r2SCAN+rVV10 gives a neutral Ti-on-Zr antisite in CrTi2ZrN4 (P4/mmm) (32-atom cell) (remark: doubtful) a net spin magnetization integrated over the cell of 10.63 Bohr magnetons.
WC gives the neutral Ag self-interstitial in LiCa2AgCl6 (R3) (30 atoms per supercell) (remark: doubtful) a net spin magnetization integrated over the cell of 0.004 Bohr magnetons and a largest atomic spin magnetic moment of 0.001 Bohr magnetons.
GGA-PBEsol predicts that Ni substituting for Rh in AcRhH6 (R-3m) (1 in 4) (remark: doubtful) has a net spin magnetization integrated over the cell of 0.436 Bohr magnetons and a largest atomic spin magnetic moment of 0.113 Bohr magnetons.
r2SCAN+rVV10 predicts that a neutral Ge-on-Ni antisite in Ti2PtNiGe2 (P-4m2) (24 atoms per supercell) (remark: doubtful: the moment doesn't fit the electron count, so bands are partly filled on this k-mesh) has a net spin magnetization integrated over the cell of 3.357 Bohr magnetons and a largest atomic spin magnetic moment of 0.529 Bohr magnetons.
PBEsol+SOC gives Al replacing Mo in 2H-MoTe2 (P63/mmc) (substitution level 1/8) (remark: doubtful: the moment doesn't fit the electron count, so bands are partly filled on this k-mesh) a net spin magnetization integrated over the cell of 0.791 Bohr magnetons, a largest atomic spin magnetic moment of 0.175 Bohr magnetons and a magnitude of the largest atomic orbital magnetic moment of 0.029 Bohr magnetons.
revTPSS gives Cl replacing O (next to 1 Al and 3 Ga) in ScGaAl2O6 (P-3m1) (16.7% Cl doping) (remark: doubtful: the moment doesn't fit the electron count, so bands are partly filled on this k-mesh) a net spin magnetization integrated over the cell of 0.531 Bohr magnetons and a largest atomic spin magnetic moment of 0.226 Bohr magnetons.
r²SCAN predicts that Zr substituting for W (site 2 of 2) in monoclinic WO3 (P21/c) (1 in 8) has a net spin magnetization integrated over the cell of 2 Bohr magnetons and a largest atomic spin magnetic moment of 0.265 Bohr magnetons.
r2SCAN+D3(BJ) predicts that F replacing O (site 1 of 2) in BaO2 (Cmce) (substitution level 1/16) has a net spin magnetization integrated over the cell of 1 Bohr magnetons and a largest atomic spin magnetic moment of 0.264 Bohr magnetons.